Computed values

r²SCAN predicts that C on Si's site next to interstitial C in 4H-SiC (P63mc) (in its lowest form at each charge) (remark: not checked against measurements) has a lowest principal value of the elastic dipole tensor for q = +1, E_F = E_VBM (positive = expansive) of -9.4 eV, a second-largest principal value of the elastic dipole tensor P_ij at q = +1 with the Fermi level at the valence band edge (positive sign for expansion) of -7.7 eV and a maximum principal elastic dipole, charge +1, E_F − E_VBM = 0 (positive for expansion) of 20.7 eV.

PBEsol ΔSCF on r²SCAN geometries gives a nearest-neighbor Hf_Al–Y_Al pair in aluminum nitride (charge +1, atom: Hf with 5 N at 2.02 to 2.77 Å, part of the defect) (remark: such values missed their lab check, which had only other elements; the frozen core may make Hf's shifts 10 to 20% too large) a Hf 4f core-level shift with respect to Hf_Al in the +1 charge state of -0.21 eV.

rev-vdW-DF2 gives Mo((CH3)3CN)2Cl2 adsorbed on Mo(110) precovered with 11.4 O per nm² (in-plane cell area 1.75 nm²) (remark: this method missed its lab check on clean surfaces; the layer rearranges into a higher form than its reference, and a lower one may exist; it may split as it lands; the layer has a lower arrangement that the search missed) a chemisorption or physisorption energy (negative if bound) of -2.02 eV.

harmonic transition-state theory on rev-vdW-DF2 gives Al(CH3)F2(ads) → AlF2(ads) + CH3(ads) on NiAl(100) with Al termination (remark: this method missed its lab check on barriers) a log10(k_1/s⁻¹), forward step, T = 200 °C of 6.2, a log10(k_1/s⁻¹), forward step, T = 300 °C of 7.3, a log10(k_1/s⁻¹), forward step, T = 400 °C of 8.0, a lg(k_rev/s⁻¹) at 300 °C, site-normalised, unit coverages of 8.0 and a log₁₀ of the surface reaction probability per collision from the gas phase at 300 °C of 0.0.

r²SCAN-D4//ωB97X-D3(BJ) gives the reactant complex of the gas-phase insertion MoHCp(CO)3 + SiF2 → Mo(SiHF2)Cp(CO)3 (2S+1 = 1) (remark: not checked against measurements) a relative enthalpy ΔH at 298 K (isolated reactants taken as zero) of -36.0 kJ mol⁻¹.

DD-RSH-CAM gives Re_Ga in gallium antimonide a shortest Re–Sb separation, defect charge 0 of 2.56 Å, a Re displacement from the ideal lattice site, charge state 0 of 0.05 Å, a shortest Re–Sb separation, defect charge -1 of 2.54 Å and a Re displacement from the ideal lattice site, charge state -1 of 0.12 Å.

GGA-PBEsol gives Co_i migration in monoclinic zirconia (P2_1/c) (path: the lowest for long-range travel within one plane, charge +3) (remark: a change of spin could lower the barrier; a rival form or path lies close; not checked against measurements) a volume of migration, defined as +∂E_m/∂p of 16.6 Å^3.

HSE06 on r²SCAN geometries gives F-43m AlAs containing 6.8×10²⁰ cm⁻³ of Te_As defects (3.12% of As sites) (periodically doped with neutral impurities, r2SCAN cell parameters from before doping, excluding SOC) (remark: not checked against measurements) a doping-induced valence band edge shift (aligned at the host cores) of -0.048 eV, a Bloch character retained by the valence band edge of 100 %, a VBM weight on Te of 2.8 %, a doping-induced conduction band edge shift (aligned at the host cores) of -0.071 eV, a remaining spectral weight at the bottom of the conduction band of 100 % and a Te character at the bottom of the conduction band of 2.7 %.

harmonic transition-state theory on RPBE//rev-vdW-DF2 predicts that CH3CH2OH(ads) → CH3CH2O(ads) + H(ads) on Ir(111) with 1.9 nm⁻² of preadsorbed hexafluoroacetylacetonate (1.61 nm² cell, hfac: hexafluoroacetylacetonate) (remark: the reactant is unbound in this method, so this means little) has a log10(k_1/s⁻¹), forward step, T = 200 °C of 8.2, a log10(k_1/s⁻¹), forward step, T = 300 °C of 9.1 and a log10(k_1/s⁻¹), forward step, T = 400 °C of 9.7.

LAK with a full core hole on r²SCAN geometries predicts that an O atom (neighbours Ga at 1.81 Å (which has 4 O), In at 2.07 Å (6 O), In at 2.14 Å (6 O)) in amorphous multicomponent oxide with In, Ga and Zn cations in a mole ratio of 3:1:2 (melt-quench model no. 6, without defects, 1 eV smearing, energy calibration from the experimental ZnO peak position) (remark: not checked against measurements; a learned potential made the glass) has an O K-edge XAS peak cross-section (1st of 3 peaks) of 0.81 Mb, an O K-edge XAS intensity at the top of peak 2 of 3 (as a cross section) of 0.97 Mb and an O K-edge absorption cross section at the 3rd of 3 peaks of 0.73 Mb.

r²SCAN gives N vacancy close to the GaN(0001)/Al2SiO5 interface (depth 0.8 Å in the GaN, N-polar (000-1) face against Al2SiO5, interface 2) (remark: one site in one model; shallow levels aren't counted; includes a wider rearrangement of the stack) a thermodynamically stable charge state for E_F at the GaN valence band maximum of 3 e and a stable charge q at the GaN conduction-band edge Fermi level position of 1 e.

HSE06-D3(BJ)//r²SCAN+rVV10 gives the reaction O-H* + WF6 → O-WF5* + HF (first ligand exchange) on chlorinated α-Al2O3(0001), with 5.1 terminal Cl and 5.1 bridging OH per nm² (1.37 nm² cell) a calculated HOMO–LUMO gap of the thin slab before reaction (including surface states) of 6.88 eV, an E_HOMO − E_vac of the slab before the reaction step of -9.46 eV and an E_LUMO of the slab vs. vacuum (before the step) of -2.58 eV.

RPBE on r²SCAN geometries gives Si-for-W substitution in amorphous W64B20N16 (site-averaged) (remark: not checked against measurements; a learned potential made the glass; sites were chosen for an easy hop of the host's atom) a migration barrier into a neighboring W vacancy of 0.26 eV.

r²SCAN+rVV10 gives perovskite BaTiO3 with 4 Ba replaced by Ca and 4 Ti by Zr in a supercell of 8 formula units (single quasirandom supercell with P1 symmetry at zero stress, pseudocubic axes a, b, c from shortest to longest) (remark: not checked against measurements) a lattice parameter a of 3.981 Å, a b lattice parameter of 4.014 Å, a c-axis lattice constant of 4.083 Å and a formula unit volume V_fu of 65.25 Å^3.

r²SCAN-D4/SMD//B3LYP-D4 with no outer waters predicts that the aqueous conversion of [RuO2(C2H3O2)(OH)(H2O)] (trigonal bipyramidal, triplet, ligand bound by 1 carboxyl O) to [RuO(C2H3O2)(OH)3(H2O)] (octahedral, singlet, ligand bound by 1 carboxyl O) (balanced by liquid water; ligand, in any protonation state: acetate) (remark: not checked against measurements) has a ΔG°(25 °C) of 18.4 kJ mol⁻¹.

HSE predicts that Ga-on-As substitution close to the Al2O3/In0.5Ga0.5As(001) interface, In0.5Ga0.5As cation-terminated (In0.5Ga0.5As side of interface 1 (upper cation-terminated (001) face, against Al2O3), 2.6 Å deep, coordinated by 2 Ga + 2 In) (remark: one site in one model; includes a wider rearrangement of the stack; not converged with the cell's size; its depth differs with its charge; this method missed its lab check) has an effective U for charge state +1 of -0.67 eV and an effective U for charge state 0 of 1.30 eV.

optB88-vdW//rev-vdW-DF2 predicts that HCOOH adsorbed on CH2CHCH2-precovered Ru(0001) with 2.9 CH2CHCH2 per nm² (in-plane cell area 1.02 nm²) (remark: the same calculation in rev-vdW-DF2 missed its lab check on clean surfaces) has a chemisorption or physisorption energy (negative if bound) of -0.90 eV and a shift in adsorption energy vs. the clean surface (positive if weaker) of -0.04 eV.

r²SCAN gives the recoil ejection of H from the surface of Si(111):H (1 H per top Si) + 0.9 HF/nm² (H knocked outward at 0° to the surface normal, starting 0.69 Å below the highest atom, 1 H-Si bond to the substrate, 1.15 nm² supercell at 0 K) (remark: on a coarse k-mesh that may miss the band edges) a calculated slab band gap before the recoil of 1.51 eV.

r²SCAN on r²SCAN+rVV10 geometries gives reacted XeF2 (split into Xe (on Pt) and 2 × F (on Pt)) on bare Pt(111) slab (at a coverage of 0.94/nm²) (remark: other products may be lower) an electron work function (EWF) with adsorbate of 6.07 eV.

r²SCAN+rVV10 gives P42/nmc La:HfO2 (6.25% La on the cation sublattice, 1.56% compensating V_O on the O sublattice, dopants filling adjacent (010) cation planes in sequence, indexed in the polar-phase cell) (Hf30La2O63 supercell, zero stress) (remark: the tetragonal cell is distorted, and is tetragonal only on average) a Z*(La), mean of 4.28 e, a Z*(Hf), mean of 5.21 e and a Z*(O), mean of -2.62 e.

HSE06 on r²SCAN geometries predicts that an O atom (neighbours Ga at 1.84 Å (which has 3 O), Ga at 2.11 Å (4 O), Ga at 2.16 Å (6 O), Ga at 2.19 Å (5 O); 2.23 Å from the defect) at an O vacancy holding one H (charge -1; as H on metal; the missing O was bonded to 1 In and 3 Ga; nearest metals Ga at 1.8 Å, Ga at 2.0 Å, In at 2.5 Å, Ga at 2.5 Å and Ga at 3.1 Å) in amorphous multicomponent oxide with In, Ga and Zn cations in a mole ratio of 1:4:1 (remark: such values missed their lab check; a learned potential made the glass; metals trap two of the electrons, and in HSE06 such forms are almost never as stable as charge +1; the sign means little, as η is near 1) has a nuclear quadrupole coupling constant C_Q of ¹⁷O of -2.44 MHz and a η (EFG) of 0.86.

r²SCAN predicts that zirconium nitride (Fm-3m) (biaxial tension, ε_xx = ε_yy, σ_zz = 0, z ⊥ (110)) has an out-of-plane strain at 0.8% biaxial strain of -0.6 %, an out-of-plane strain at 2% biaxial strain of -1.4 %, an out-of-plane strain at 4% biaxial strain of -2.5 %, an out-of-plane strain at 6% biaxial strain of -3.5 % and an out-of-plane strain at 8% biaxial strain of -4.3 %.

optB88-vdW//rev-vdW-DF2 predicts that the reaction HCOO* → CO2* + H* on Rh(100) (remark: not checked against measurements) has a Δ_rE for separately adsorbed species of 0.11 eV.

HSE06 on r²SCAN geometries gives an In atom (with a share of the trapped electrons; neighbours O at 2.05, 2.19 and 2.27 Å; nearest metal In at 2.91 Å; 1.8 Å from the defect) at an O vacancy with one H 2.5 Å away (charge -1; as H on metal; the missing O was bonded to 2 In, 1 Ga and 1 Zn; the metals nearest to the vacant site are In at 1.8 Å, In at 1.9 Å, Ga at 2.3 Å, Zn at 2.5 Å and Zn at 3.7 Å) in amorphous In-Ga-Zn oxide (In:Ga:Zn = 1:3:2) (remark: such values missed their lab check, which had only other elements; a learned potential made the glass; metals trap two of the electrons, and in HSE06 such forms are almost never as stable as charge +1) a ¹¹⁵In quadrupolar coupling constant C_Q of -383 MHz and a η (EFG) of 0.67.

PBEsol on r²SCAN geometries predicts that W_Al in AlSc (Pm-3m) (remark: not checked against measurements) has a W impurity formation energy, referenced to bulk W and bulk Al of 0.64 eV.

harmonic transition-state theory on RPBE//rev-vdW-DF2 predicts that the reaction SiBrI3* → SiI3* + Br* on Si-terminated hexagonal MoSi2(10-11) has a log₁₀ of the surface reaction probability per collision from the gas phase at 300 °C of -15.4.

r²SCAN on HSE06 geometries gives Hf on Si's site next to interstitial O in α-quartz SiO2 (P3221) (charge +2, spin 1, about C1 symmetry, nucleus: O with 2 Si at 1.57 to 1.64 Å, 3.14 Å from the atom with the most spin) (remark: in a test radical the isotropic part was over 25% off the all-electron value) an isotropic ¹⁷O hyperfine constant A_iso of -3.18 MHz and an anisotropic ¹⁷O hyperfine coupling constant b (A∥ = a + 2b) of -1.17 MHz.

r²SCAN predicts that an O vacancy near the interface of amorphous SiO2 on β-Ga2O3(-201) (1.2 Å into the β-Ga2O3 from interface 2, at a site bonded to 3 Ga + 1 Si) (remark: one site in one model; a metastable level in HSE06; not converged with the cell's size; the same calculation in HSE06 missed its lab check) has a (+2/+1) defect level above E_V of β-Ga2O3 of 2.87 eV.

r²SCAN predicts that Se on O's site in WO3 (P21/c) (on the 4e site with 2 W neighbours at a mean 1.97 Å) has a QTAIM charge of the Se atom with the defect in the +6 charge state of 2.14 e, a QTAIM charge of the Se atom with the defect in the +4 charge state of 1.17 e, a QTAIM charge of the Se atom with the defect in the +2 charge state of 0.24 e and a QTAIM charge of the Se atom with the defect in the 0 charge state of -0.46 e.

G0W0@ωB97X-D3(BJ)//ωB97X-D3(BJ) predicts that gaseous TiCp(NH2)3 (name: triamido(cyclopentadienyl)titanium) (remark: not checked against measurements) has a BE of occupied level 1 (levels counted from the highest, degeneracies grouped) of 8.5 eV, a BE of occupied level 2 (levels counted from the highest, degeneracies grouped) of 9.0 eV, a BE of occupied level 3 (levels counted from the highest, degeneracies grouped) of 9.4 eV, a BE of occupied level 4 (levels counted from the highest, degeneracies grouped) of 9.6 eV, a BE of occupied level 5 (levels counted from the highest, degeneracies grouped) of 12.0 eV and a BE of occupied level 6 (levels counted from the highest, degeneracies grouped) of 12.1 eV.

HSE06 on r²SCAN geometries predicts that a Zn atom (bonded to 4 O at 1.91 to 2.15 Å) in amorphous ternary oxide containing gallium and zinc in a mole ratio of 1 to 1 (quenched, defect-free, sample ID 3) (remark: such values missed their lab check; a learned potential made the glass) has a nuclear quadrupole coupling constant C_Q of ⁶⁷Zn of 27.3 MHz.

DD-PBE0 on HSE06 geometries gives a nearest-neighbor Mg_Hf–Ta_Hf pair in baddeleyite-type hafnium oxide (charge -2, spin 1/2, about C1 symmetry, nucleus: Mg with 6 O at 2.04 to 2.26 Å, part of the defect, 3.15 Å from the atom with the most spin) a ²⁵Mg NQCC of 3.13 MHz and a Voronoi spin population of the atom of 0.001 electrons.